r2SCAN+rVV10 gives hydroxylated monoclinic ZrO2(001) with 7.5×10¹⁴ bridging OH/cm², after adsorbing 5.6×10¹⁴ HF/cm² (surface area of 1.07 nm² per cell) (remark: a lower structure may exist; a rebuilt layer, which a real surface needn't reach; from a provisional projection) a pre-modification mean ICOHP of the back bonds to O that survive, at surface Zr that becomes bonded to 1 added F of -4.25 eV and a mean ICOHP per intact Zr–O back bond in the modified surface, surface Zr carrying 1 added F of -3.88 eV.

r2SCAN+rVV10 predicts that initially bare α-MoO3(010), after adsorbing 3.1 HCl per nm² (1.29 nm² cell) (remark: a rebuilt layer, which a real surface needn't reach; from a provisional projection; the slab may be too thin) has an average ICOHP of the intact Mo–O back bonds before surface modification (lifted surface Mo bonded to 3 added Cl) of -9.18 eV and a mean ICOHP per surviving Mo–O back bond on the modified surface (lifted surface Mo bonded to 3 of the added Cl atoms) of -2.60 eV.